Ta6NiPt (space group Pm-3); PET-OMat-S (machine-learned potential) (remark: without LO-TO splitting); top zone-centre optical mode: 251 cm-1
Ti$_2$WHf$_3$ (space group P4/mmm, #123); DFT-PBEsol (remark: without LO-TO splitting); top zone-centre optical mode: 178 cm-1
chalcopyrite AuInSe$_2$; DFT (LDA) (remark: without LO-TO splitting); top zone-centre optical mode: 211 cm-1
InBN$_2$ (space group P3m1, #156), on the lattice of GaBN2; DFT-PBEsol (remark: without LO-TO splitting); top zone-centre optical mode: 1395 cm-1
Mn$_2$Sb$_3$ (space group R$\bar{3}$c, #167); DFT-PBEsol (remark: without LO-TO splitting); top zone-centre optical mode: 276 cm-1
BaZnInGa$_2$ (space group Imm2, #44); DFT-HSE06 (remark: without LO-TO splitting); top zone-centre optical mode: 184 cm-1
L10 NiFe; vdW-DF2 (remark: without LO-TO splitting); top zone-centre optical mode: 292 cm-1
Co$_2$Ag$_2$CuNi (space group C2/m, #12); PET-OMat-S (machine-learned potential) (remark: without LO-TO splitting); top zone-centre optical mode: 254 cm-1
SiCl2F3I (space group Cmce); rVV10 (remark: without LO-TO splitting); top zone-centre optical mode: 958 cm-1
Mg$_6$TiO$_8$ (space group Fm$\bar{3}$m, #225), +2% uniaxial strain along [001]; DFT-r2SCAN (remark: without LO-TO splitting); top zone-centre optical mode: 668 cm-1
C6H6N2O2Te (space group P-1); PET-OMat-S+D3(BJ) (machine-learned potential) (remark: without LO-TO splitting); top zone-centre optical mode: 3326 cm-1
Fe$_4$PtPdNi$_2$ (space group Cmmm, #65); DFT (LDA) (remark: without LO-TO splitting); top zone-centre optical mode: 277 cm-1
Ru$_3$Ag$_2$Mn$_7$ (space group P3m1, #156); SevenNet-0 (machine-learned potential) (remark: without LO-TO splitting); top zone-centre optical mode: 423 cm-1
Sr$_4$Se$_3$ (space group R$\bar{3}$m, #166); DFT-r2SCAN (remark: without LO-TO splitting); top zone-centre optical mode: 175 cm-1
V2CrMn (space group P4/mmm); PET-OMat-S (machine-learned potential) (remark: without LO-TO splitting); top zone-centre optical mode: 321 cm-1
Fe$_3$Se (space group Cmcm, #63); MACE-MPA-0 (machine-learned potential) (remark: without LO-TO splitting); top zone-centre optical mode: 194 cm-1
K$_2$Ga$_2$As$_3$ (space group P2$_1$/c, #14); DFT-PBEsol (remark: without LO-TO splitting); top zone-centre optical mode: 251 cm-1
Hf$_2$FeN (space group R3m, #160); MACE-MPA-0 (machine-learned potential) (remark: without LO-TO splitting); top zone-centre optical mode: 331 cm-1
LuRu$_2$GeSi (space group I4mm, #107); SevenNet-0 (machine-learned potential) (remark: without LO-TO splitting); top zone-centre optical mode: 334 cm-1
Zr$_5$Se$_3$S (space group Cm, #8); MACE-MPA-0 (machine-learned potential) (remark: without LO-TO splitting); top zone-centre optical mode: 254 cm-1
Lu$_2$ZnGe$_2$ (space group Immm, #71); DFT-HSE06 (remark: without LO-TO splitting); top zone-centre optical mode: 225 cm-1
Nb$_4$W$_2$PtCu (space group R$\bar{3}$m, #166); SevenNet-0 (machine-learned potential) (remark: without LO-TO splitting); top zone-centre optical mode: 183 cm-1
zirconium disulfide, 2D sheet; DFT-PBEsol (remark: without LO-TO splitting); top zone-centre optical mode: 342 cm-1
V$_7$Ag (space group I4/mmm, #139); MACE-MPA-0 (machine-learned potential) (remark: without LO-TO splitting); top zone-centre optical mode: 229 cm-1